Computed values

B3LYP-D4/C-PCM predicts that the oxidation of the Ge–H bond in the Ge cluster model Ge(GeH3)(OH)2-H by H2O2 in aqueous solution (etchant conc. 1 M, single-step oxidation, 3 added explicit H₂O) (remark: this method missed its lab check; B3LYP-D4 and ωB97M-V disagree, so the saddle may be misplaced; ωB97M-V's barriers for Ge and SiGe are far above those from measured etch rates) has a Gibbs free energy at 25 °C of the upper point relative to the lower point (points taken from the ωB97M-V barrier) of 111.8 kJ mol⁻¹.

B3LYP-D4/C-PCM predicts that the aqueous cleavage of the Hf-O bond of Hf(OH)3-OTi(OH)3 (a cluster model of doped or mixed HfO2) by HF (3 added explicit waters, c(etchant) = 1 mol/L, via initial addition of the new group to the metal) (remark: this method missed its lab check; the metal has fewer neighbors than in many solids, so may react far more easily than its film; the metal may hold too few waters; ωB97M-V's barriers on metals are below measured ones; forms with a further bridge, which can be much lower, were left out) has a Gibbs free energy at 25 °C of the upper point relative to the lower point (points taken from the ωB97M-V barrier) of 63.7 kJ mol⁻¹.

B3LYP-D4/C-PCM gives aqueous Si–O bond cleavage by H2O, assisted by NH3, in the low-k organosilicate model cluster Si(CH3)(OH)2-OSiH3 (1 M etchant, 3 more waters treated explicitly, associative channel) (remark: this method missed its lab check) a Gibbs free energy at 25 °C of the upper point relative to the lower point (points taken from the ωB97M-V barrier) of 74.1 kJ mol⁻¹.

B3LYP-D4/C-PCM gives the rupture of the Si–N linkage upon HF2⁻ attack on Si(NH2)F2–NHSiH3 (a molecular model of silicon nitride) in aqueous media (1 M etchant, 3 more waters treated explicitly, associative channel) (remark: this method missed its lab check; ωB97M-V's Si-N barriers are far below those from measured etch rates) a Gibbs free energy at 25 °C of the upper point relative to the lower point (points taken from the ωB97M-V barrier) of 26.3 kJ mol⁻¹.

B3LYP-D4/C-PCM gives Si-Si bond cleavage in Si(SiH3)3-SiH3 (a cluster model of silicon) by HF2⁻ in aqueous solution (1 M etchant, 3 more waters treated explicitly, associative channel) (remark: this method missed its lab check) a Gibbs free energy at 25 °C of the upper point relative to the lower point (points taken from the ωB97M-V barrier) of 156.8 kJ mol⁻¹.

B3LYP-D4/C-PCM predicts that the cleavage of the Ge–Si bond by aqueous OH⁻ in the Ge(OH)2F-SiH3 cluster model of SiGe (1 M etchant, 3 more waters treated explicitly, associative channel) (remark: this method missed its lab check; ωB97M-V's barriers for Ge and SiGe are far above those from measured etch rates) has a Gibbs free energy at 25 °C of the upper point relative to the lower point (points taken from the ωB97M-V barrier) of 130.6 kJ mol⁻¹.

B3LYP-D4/C-PCM gives the cleavage of the Si–Sn bond by aqueous OH⁻ in the SiF3-SnH3 cluster model of SiGeSn (1 M etchant, 3 more waters treated explicitly, associative channel) (remark: this method missed its lab check; rough, as its top isn't a saddle) a Gibbs free energy at 25 °C of the upper point relative to the lower point (points taken from the ωB97M-V barrier) of 36.5 kJ mol⁻¹.

B3LYP-D4/C-PCM gives the cleavage of the Al–Sb bond by aqueous OH⁻ in the Al(OH)2(H2O)-SbH2 cluster model of AlSb (3 more waters included explicitly, 1 mol dm⁻³ etchant, proceeds by hydrolysis) (remark: this method missed its lab check; the metal has fewer neighbors than in many solids, so may react far more easily than its film; the metal may hold too few waters; ωB97M-V's barriers on metals are below measured ones) a Gibbs free energy at 25 °C of the upper point relative to the lower point (points taken from the ωB97M-V barrier) of 3.1 kJ mol⁻¹.

B3LYP-D4/C-PCM gives the aqueous cleavage of the Si-C bond of Si(OH)3-CH2NH2 (a cluster model of a low-k film, as made or after a plasma) by F⁻ (1 M etchant, 3 more waters treated explicitly, associative channel) (remark: this method missed its lab check) a Gibbs free energy at 25 °C of the upper point relative to the lower point (points taken from the ωB97M-V barrier) of 121.6 kJ mol⁻¹.

B3LYP-D4/C-PCM predicts that the aqueous oxidation of the Ge-H bond of GeH(SiH3)(OH)-H (a cluster model of SiGe) by H2O2 (3 further explicit waters, etchant at 1 mol/L, one-step oxidation) (remark: this method missed its lab check; B3LYP-D4 and ωB97M-V disagree, so the saddle may be misplaced; ωB97M-V's barriers for Ge and SiGe are far above those from measured etch rates) has a Gibbs free energy at 25 °C of the upper point relative to the lower point (points taken from the ωB97M-V barrier) of 114.3 kJ mol⁻¹.

B3LYP-D4/C-PCM predicts that the aqueous cleavage of the In-O bond of In(OH)2(H2O)-OSn(OH)3 (a cluster model of an oxide of In, Ga, Zn or Sn, such as IGZO or ITO) by water (hydrolysis pathway, in pure water, 3 extra water molecules treated explicitly) (remark: this method missed its lab check; the metal has fewer neighbors than in many solids, so may react far more easily than its film; the metal may hold too few waters; ωB97M-V's barriers on metals are below measured ones; forms with a further bridge, which can be much lower, were left out) has a Gibbs free energy at 25 °C of the upper point relative to the lower point (points taken from the ωB97M-V barrier) of 35.5 kJ mol⁻¹.

B3LYP-D4/C-PCM gives the aqueous cleavage of the Zn-O bond of Zn(OH)(H2O)2-OSn(OH)3 (a cluster model of an oxide of In, Ga, Zn or Sn, such as IGZO or ITO) by oxalic acid (3 further explicit waters, etchant at 1 mol/L, a path on which the metal first binds the new group) (remark: this method missed its lab check; the vibrations don't confirm a saddle; the metal has fewer neighbors than in many solids, so may react far more easily than its film; the metal may hold too few waters; ωB97M-V's barriers on metals are below measured ones; forms with a further bridge, which can be much lower, were left out) a Gibbs free energy at 25 °C of the upper point relative to the lower point (points taken from the ωB97M-V barrier) of 31.6 kJ mol⁻¹.